Within rev-vdW-DF2, Ru(Me-amd)(CO) adsorbed on Ru(0001) precovered with 9.8 O per nm² (1.02 nm² cell, Me-amd: N,N'-dimethylacetamidinate) is found to have a shortest ruthenium-ruthenium bond from adsorbate to surface of 2.69 Å, an intra-adsorbate Ru–N bond length of 2.05 Å, a longest intra-adsorbate C-N bond length of 1.45 Å, a longest intra-adsorbate Ru-C bond length of 2.49 Å, a C-C bond length of the adsorbed species of 1.49 Å and an intra-adsorbate C–O bond length of 1.16 Å.